Computed values

[ωB97M-V//PBE0-D3(BJ)] gaseous Ru(acac)2(CO)2, acac: acetylacetonato: ground-state spin multiplicity, M = 2S + 1 = 1
[rev-vdW-DF2] splitting of Al(CH3)3* into Al(CH3)2* and CH3* on the aluminum-terminated (001) face of theta-CuAl2 already bearing 1.6 acetylacetonate groups per square nanometer, 1.83 nm² cell, acac: acetylacetonate: length of the breaking Al-C bond in the transition state = 2.77 Å, ν‡ (magnitude of the imaginary frequency, fixed slab) = 10 cm⁻¹, Q_ads^TS (Bader, net) = -0.34 e, E_ZPE(TS) − E_ZPE(IS) = 0.01 eV
[transition-state theory on optB88-vdW//r2SCAN+rVV10] TiN(111), with a full layer of NH in the places of the next N, reaction N-H* + Ru(EtCp)2 → N-Ru(EtCp)* + EtCpH (Ru(EtCp)2 = bis(ethylcyclopentadienyl)ruthenium), 0.93 nm² cell, gas at 10 Pa (remark: r2SCAN+rVV10 missed its lab check on sticking probabilities; a structure isn't fully relaxed; crowded by its periodic images; the path was followed in a higher electronic state): Arrhenius activation energy referenced to the adsorbed state at 250 °C = 2.92 eV, log10 of the rate constant from the adsorbed state in s⁻¹ at 250 °C = -14.3, log10 k_r (reverse reaction, k_r in s⁻¹) at 250 °C = 2.5, log10 of the reactive sticking probability at 250 °C = -21.4
[B2GP-PLYP-D3(BJ)//ωB97X-D3(BJ)] EI fragmentation MnCl(CO)3 + e⁻ → [CO]⁺ + MnCl(CO)2 + 2e⁻ (gas phase) (remark: not checked against measurements; spin-contaminated): thermodynamic threshold energy at 0 K = 15.82 eV
[optB88-vdW//rev-vdW-DF2] the reaction MoOCl2* → MoOCl* + Cl* on Si-terminated hexagonal MoSi2(10-11) (remark: this method puts whole depositions too far uphill): surface reaction energy ΔE, each adsorbate in its own cell = -0.07 eV
[HSE06 on r2SCAN+rVV10 geometries] a parallel bilayer of SnS2 in AbC BcA stacking, sites lettered from the bottom, anions in capitals (remark: not checked against measurements): calculated bandgap energy = 2.25 eV
[harmonic transition-state theory on RPBE//rev-vdW-DF2] reaction RuO(EtCp)* → RuO* + (EtCp)* on Ru(0001) (remark: DFT didn't follow the whole path): log₁₀ of the forward rate constant k_f (s⁻¹) at 200 °C = -5.7, log₁₀ of the forward rate constant k_f (s⁻¹) at 300 °C = -2.6, log₁₀ of the forward rate constant k_f (s⁻¹) at 400 °C = -0.4, lg(k_rev/s⁻¹) at 300 °C, site-normalised, unit coverages = -1.1
[r2SCAN] rutile germanium dioxide (P42/mnm, no. 136), H interstitial defect (H_i), charge +1: QTAIM charge of a single O atom 1.0 Å away from the defect centre = -1.30 e, QTAIM charge of a single O atom 1.9 Å away from the defect centre = -1.30 e, 2-atom average of the O net atomic charge (Bader) at 2.1 Å from the defect center = -1.30 e, QTAIM charge of a single Ge atom 2.3 Å away from the defect centre = 2.57 e, 2-atom average of the O net atomic charge (Bader) at 2.3 Å from the defect center = -1.29 e, 2-atom average of the Ge net atomic charge (Bader) at 2.4 Å from the defect center = 2.58 e
[PBEsol on r2SCAN+rVV10 geometries] (-201)-oriented freestanding β-Ga2O3 (C2/m) film 6 cation layers thick, indexed on a 12.2 × 3.0 × 5.8 Å cell, 2×1 cell, with 6 H2O taken up on each face per 45 Å² cell (remark: the same calculation in r2SCAN+rVV10 missed its lab check): surface energy σ (mean of both faces, relative to the crystal and free H2O at 0 K) = -1.27 J/m², energy of adsorption on the initially bare film, per H2O (negative when energetically favoured) = -1.018 eV
[r2SCAN] AlN (P63mc), I1 stacking fault on (0001), with 10×10²⁰ free holes per cm³: excess volume per unit fault area, ΔV/A = 0.038 Å
[HSE06] AuTe2I (Pmma, no. 51), r2SCAN structure, axes b < c < a (remark: without dispersion, so weakly bound layers or chains may lie too far apart; its Fermi surface is small, so slight doping could change this greatly): ballistic-limit conductance per cross-sectional area, current crossing the (001) plane = 0.0141 ×10¹⁵ S/m², ballistic-limit conductance per cross-sectional area, current crossing the (100) plane = 0.0103 ×10¹⁵ S/m², ballistic-limit conductance per cross-sectional area, current crossing the (010) plane = 0.0235 ×10¹⁵ S/m², ballistic-limit conductance per cross-sectional area, current crossing the (110) plane = 0.0229 ×10¹⁵ S/m², ballistic-limit conductance per cross-sectional area, current crossing the (101) plane = 0.0139 ×10¹⁵ S/m², ballistic-limit conductance per cross-sectional area, current crossing the (011) plane = 0.0210 ×10¹⁵ S/m²
[rev-vdW-DF2] the reaction chain-C6* → CCCCC* + C* on Si-terminated NbSi2(10-12), chain-C6: a chain of bare carbon atoms (remark: not checked against measurements): surface reaction energy ΔE, each adsorbate in its own cell = 0.74 eV
[r2SCAN+rVV10//rev-vdW-DF2] the reaction SiIOCH(CH2N(CH3)2)(CH3)* → SiOCH(CH2N(CH3)2)(CH3)* + I* on Ni/Si-terminated NiSi(111) (remark: not checked against measurements): surface reaction energy ΔE, each adsorbate in its own cell = -1.30 eV
[r2SCAN] V_O + S near the interface of a-SiO2 on a-InGaZnO4 (model 2), 1.7 Å into the amorphous SiO2 from interface 1 (remark: one site in one model; includes a wider rearrangement of the stack; not checked against measurements): passivation reaction energy (negative if exothermic) exchanging atoms with orthorhombic S8 (Fermi level at mid-gap of amorphous InGaZnO4) = -1.27 eV, E_pass for H2S passivation with H2 evolution, negative if exothermic, E_F = midgap of amorphous InGaZnO4 = -0.98 eV
[transition-state theory on r2SCAN+rVV10] amorphous Si3N4 with 4.3 NH2 and 4.3 NH per 100 Å² of surface, reaction Hf(NMe2)4 → HfC8H24N4* (in which the surface's N-Si bond parts; Hf(NMe2)4 = tetrakis(dimethylamido)hafnium), 1.16 nm² cell, gas at 10 Pa (remark: this method missed its lab check on sticking probabilities; its edge-sharing tetrahedra may be unusually reactive; one patch of a glass that a learned potential made; the adsorbed molecule has a nearly broken bond; the slab has a lower form; with estimated vibrations): base-10 logarithm of the Arrhenius A factor for reaction from the adsorbed precursor state in s⁻¹ at 250 °C = 13.1, log10 of the rate constant from the adsorbed state in s⁻¹ at 250 °C = 0.8
[r2SCAN+rVV10] freestanding (011)-oriented ZrO2 thin film 8 cation layers thick, cut from the ferroelectric orthorhombic Pca2_1 phase, polar axis c, with 2 × (F⁻ added on the positive face and O replaced by F on the negative face) per 38 Å² cell (remark: not checked against measurements; it may have no barrier to the lower form; only metastable): deviation of the cation interplanar spacing d_1,2 from its bulk value (planes indexed from the surface with positive polarization charge) = -13.8 %, deviation of the cation interplanar spacing d_2,3 from its bulk value (planes indexed from the surface with positive polarization charge) = 2.6 %, deviation of the cation interplanar spacing d_3,4 from its bulk value (planes indexed from the surface with positive polarization charge) = -4.8 %, deviation of the cation interplanar spacing d_4,5 from its bulk value (planes indexed from the surface with positive polarization charge) = -3.6 %, deviation of the cation interplanar spacing d_5,6 from its bulk value (planes indexed from the surface with positive polarization charge) = -3.5 %, deviation of the cation interplanar spacing d_6,7 from its bulk value (planes indexed from the surface with positive polarization charge) = 1.1 %
[HSE06 on r2SCAN geometries] a-GaZnO (Ga:Zn = 2:1), O atom (bonded to 3 Ga; 1.75 Å from the defect) at interstitial H (charge +1; as a hydroxyl; nearest metals Ga at 2.4 Å, Zn at 2.5 Å, Zn at 2.5 Å, Ga at 2.7 Å and Ga at 2.8 Å) (remark: such values missed their lab check; a learned potential made the glass): C_Q (e²qQ/h) of ¹⁷O = 3.55 MHz
[r2SCAN] amorphous indium gallium zinc oxide with an atomic ratio of In:Ga:Zn = 2:1:1, O atom (bonded to 1 Ga and 2 Zn at 1.76 to 1.93 Å), defect-free, quenched sample 7 (remark: such values missed their lab check; a learned potential made the glass): C_Q (e²qQ/h) of ¹⁷O = 4.70 MHz, EFG asymmetry parameter η = 0.78
[binary-encounter-Bethe (BEB) theory on Hartree-Fock orbitals with an ωB97M-V threshold] gaseous SiCl3(dmae), name: trichloro(2-dimethylaminoethoxy)silane (remark: not checked against measurements): electron-impact TICS at 10 eV = 0.194 Å², electron-impact TICS at 12 eV = 0.499 Å², electron-impact TICS at 15 eV = 2.28 Å², electron-impact TICS at 20 eV = 7.54 Å², electron-impact TICS at 30 eV = 15.7 Å², electron-impact TICS at 50 eV = 23.0 Å²
[LAK on r2SCAN geometries] amorphous indium gallium zinc oxide with an atomic ratio of In:Ga:Zn = 1:3:6, In atom (with a share of the trapped electrons; neighbours O at 2.11, 2.24, 2.30 and 2.32 Å; nearest metal Zn at 2.89 Å; 1.76 Å from the defect) at an O vacancy (charge 0; the missing O was bonded to 1 In, 1 Ga and 1 Zn; nearest metals Ga at 1.7 Å, In at 1.8 Å, Zn at 2.5 Å, Zn at 3.3 Å and Zn at 3.5 Å) (remark: such values missed their lab check, which had only other elements; a learned potential made the glass): ¹¹⁵In C_Q = -239 MHz, EFG asymmetry parameter η = 0.23
[ωB97M-V//PBE0-D3(BJ)] gaseous WF: energy of the quartet relative to the sextet = 27.9 kJ/mol
[LAK on r2SCAN geometries] a-InGaZnO4 (low density, 4.75 g/cc), In atom (bonded to 5 O at 2.06 to 2.33 Å), defect-free, quenched sample 5 (remark: such values missed their lab check, which had only other elements; a learned potential made the glass; the sign means little, as η is near 1): ¹¹⁵In C_Q = -156 MHz
[r2SCAN] amorphous In-Ga oxide (In:Ga = 1:5), O atom (neighbours Ga at 1.89 Å (which has 4 O), Ga at 1.89 Å (4 O), Ga at 1.94 Å (3 O); 3.2 Å from the defect) at an O vacancy holding one H (charge 0; as H on metal; the missing O was bonded to 1 In and 2 Ga; nearest metals Ga at 1.8 Å, Ga at 2.0 Å, In at 2.1 Å, Ga at 3.6 Å and Ga at 3.6 Å) (remark: a learned potential made the glass; it may ionize in a larger cell; this form is never the stable one in HSE06): s-projected atomic spin population (PAW sphere) = 0.010 electrons, α minus β p-electron population in the atom's PAW sphere = 0.034 electrons
[ωB97M-V//ωB97X-D3(BJ)] the gas-phase dissociative ionization e⁻ + SnCl2(OiPr) → SnCl(OiPr)⁺ + Cl + 2 e⁻ (remark: not checked against measurements): thermodynamic threshold energy at 0 K = 10.88 eV